Computed values

Y7LuC3N (space group No. 160), at 4.5 GPa by r²SCAN => lattice constant a 7.034 Å, lattice constant c 17.63 Å, density 5.589 g/cm³, mean distance to the nearest neighbour 2.415 Å, shortest distance from C to its first shell of neighbours 2.388 Å, longest distance from C to its first shell of neighbours 2.455 Å
Ba2CaS3 (space group No. 164) by DD-r2SCANH => computed band gap 3.65 eV
RbAg3F6 (space group No. 65) by WC => density of states within about 0.2 eV of the Fermi level 0.420 states/eV per atom
Ba2AsTaO6 (space group No. 225) by GGA-PBEsol => bulk modulus 153 GPa
ScB2N3 (space group No. 176), keeping the AlB2N3 lattice by evGW0@r2SCAN => computed smallest direct gap 3.363 eV
BaPtSi3 (space group No. 107), -3% (001) biaxial strain by r²SCAN => strain normal to the (001) plane 2.270 %
Fe7Ni (space group No. 47) by HSE => computed band gap 0.00 eV
LaNiAs2 (space group No. 129), +1% (001) biaxial strain by HSE => volume 20.6 Å³ per atom
Na2HCl (space group No. 123) by r²SCAN => elastic Debye temperature 389.0 K
orthorhombic SiP (space group No. 36) by r2SCAN+D3(BJ) => formation energy -0.17 eV per atom; vs measured: formation enthalpy -62 kJ/mol (298 K, relative to white phosphorus)
YTaN2O (space group Fmmm) by MACE-MPA-0 (machine-learned potential) => lowest optical phonon at the zone centre (negative if imaginary) -180.4 cm⁻¹
In2Al2N3Sb (space group No. 160) by GGA-PBEsol => density of states within about 0.2 eV of the Fermi level 0.183 states/eV per atom